Simulation summary

Q: What does HSE06 on r2SCAN geometries give for an In atom (bonded to 5 O; 3.04 Å from the defect) at an O vacancy holding one H (charge +1; as H on metal; the missing O was bonded to 3 Ga; nearest metals Ga at 1.9 Å, Ga at 2.1 Å, Ga at 2.3 Å, In at 3.0 Å and Ga at 3.4 Å) in a-InGaO (In:Ga = 1:5) (remark: such values missed their lab check, which had only other elements; a learned potential made the glass)?
A: The ¹¹⁵In quadrupolar coupling constant C_Q is -181 MHz.

Task: estimate the harmonic transition-state theory on r2SCAN+rVV10//rev-vdW-DF2 result for BC* dissociation into B* and C* on Rh(111) (remark: the same calculation in rev-vdW-DF2 missed its lab check on barriers; the slab's lower magnetic state isn't used).
Answer: log10(k$_{f}$/s⁻¹) at 200 °C 4.4, log10(k$_{f}$/s⁻¹) at 300 °C 5.9, log10(k$_{f}$/s⁻¹) at 400 °C 7.0 and log10(k$_{rev}$/s⁻¹) at 300 °C, per site at unit coverages 2.3

Task: estimate the LDA on r2SCAN+rVV10 geometries result for a free-standing (001) film of 6 cation layers cut from polar orthorhombic (Pca21) Hf0.5Zr0.5O2 (polar axis c, Hf and Zr in alternate planes, 1×2 cell, with 2 × (OH⁻ added on the positive face and H⁺ added on the negative face), doped with 2 Y for Hf and 1 O vacancy per 53 Å² cell, dopants in the outermost cation layer at the polarization's positive face) (remark: not checked against measurements; includes a lasting rearrangement of the host).
Answer: doping reaction energy (reactant: bixbyite Y$_{2}$O$_{3}$, by-product: monoclinic HfO$_{2}$) -0.279 eV per Y

Task: estimate the r²SCAN result for the Σ11 (332)[1-10] symmetric tilt grain boundary in bcc Ta (remark: this method missed its lab check).
Answer: specific grain boundary energy 1.245 J m-2 and excess volume per unit interface area 0.10 angstrom